atomic O on Si-terminated IrSi(011) (axes b < a < c) was studied in rev-vdW-DF2, where its nearest-neighbour O_ads–Si_surf distance equals 1.61 Å and its nearest-neighbour O_ads–Ir_surf distance equals 2.27 Å.